Computed values

formula; symmetry; theory; result
theta-Al2O3; -; DFT-r2SCAN; "electron occupation of the 3p subshell per aluminum atom 0.7; occupied Al 3p band center relative to the valence band maximum -3.98 eV; electron occupation of the 2p subshell per oxygen atom 5.2; occupied O 2p band center relative to the valence band maximum -2.91 eV"
ordered ZnI0.5Br1.5; Pmm2; r2SCAN+rVV10; "intralayer electron effective mass 0.29 m0; DOS effective mass md* of the conduction band 0.29 m0; 300 K effective density of conduction-band states NC 4e+18 cm⁻³; energy separation to the next conduction band 1.20 eV; hole eff. mass 0.90 m0; effective mass of holes within the layers 0.60 m0"
Al2Ca5; Ibam; DFT-r2SCAN; "L* 82; color coordinate a* -2; b* (CIELAB color) 2; CIE 1976 a,b chroma 3"
Cs3BSe3O12; P21/c; DFT-r2SCAN; effective hole mass along a direction tilted 2° from the c axis 41 m0